First-principles data

According to PBEsol, the ledge along [010] on the (100)-oriented surface of TiN [Fm$\bar{3}$m, no. 225] (unreconstructed, one layer high, from the vicinal (601) surface with terraces 12.6 Å wide) has a reduction in step energy per period due to relaxation of 512 meV, a number of missing neighbors within 2.53 Å per step period, in excess of those of the terraces of 2, a translational period parallel to the ledge of 4.21 angstrom and a ledge height of 2.11 angstrom.

According to PBEsol, the [1$\bar{1}$00]-oriented open step edge on the (0001) face of Ru [P6$_{3}$/mmc, no. 194] (unreconstructed, one layer high, from the vicinal (11-28) surface with terraces 5.4 Å wide, mean of two alternating steps) has a reduction in step energy per period due to relaxation of 187 meV, a number of missing neighbors within 3.15 Å per step period, in excess of those of the terraces of 4, a translational period parallel to the ledge of 4.65 angstrom and a ledge height of 2.12 angstrom.